Calculated properties

| Formula | Symmetry | System | Theory | Electron work function [eV] |
|---|---|---|---|---|
| Fe9Co7 | Pm-3m | (110) surface, ending in Fe5Co3 over Fe4Co4 | r²SCAN | 4.93 |
| La2PdAu3Ge4 | P4mm | (001) surface, ending in La over Au | r²SCAN | 2.87 |
| Ce2WC2 | P42/mnm | (101) surface, ending in W over CeC | r²SCAN | 3.06 |
| Fe2 Sc1 | Fd-3m | (110)-oriented surface, ScFe-terminated, with Fe beneath | r²SCAN | 3.48 |
| As1 Cu3 S1 Se3 | Cm | (20-1)-oriented surface, Cu2SeS-terminated, with AsSe2 beneath | r²SCAN | 5.56 |
| In3 Ir1 Pt1 Ti3 | P-6 | (11-20)-oriented surface, IrPt-terminated, with Ti beneath | r²SCAN | 4.96 |
| TbRu2Ge2 | I4/mmm | (101) surface, ending in Ge over Ru | r²SCAN | 4.69 |
| B2 iron rhodium | - | (111)-oriented surface, Rh-terminated, with Fe beneath | r²SCAN | 4.58 |
| Cu1 In4 Pt1 | P4/mmm | (100)-oriented surface, PtIn2-terminated, with CuIn2 beneath | r²SCAN | 4.43 |
| Ca1 Fe1 Mn1 P2 | I-4m2 | (101)-oriented surface, P-terminated, with Mn beneath | r²SCAN | 4.05 |
| In2 N1 Sr4 | I41/amd | (001)-oriented surface, In-terminated, with Sr beneath | r²SCAN | 3.15 |
| Mg5 Zn2 | C2/c | (001)-oriented surface, Mg-terminated, with Zn beneath | r²SCAN | 3.84 |
| Ge4 La1 Rh6 | P-6m2 | (10-10)-oriented surface, La-terminated, with 2 Rh beneath | r²SCAN | 2.60 |
| Pd7 Se2 | P21/c | (10-4)-oriented surface, Se-terminated, with 2 Pd beneath | r²SCAN | 5.00 |
| Y5Mg4Al | P4/mmm | (001) surface, ending in Mg over Y, Mg, Y, Mg, Y and Al | r²SCAN | 3.46 |
| Si1 Ti5 | R32 | (10-11)-oriented surface, Ti-terminated, with Ti and Ti beneath | r²SCAN | 3.66 |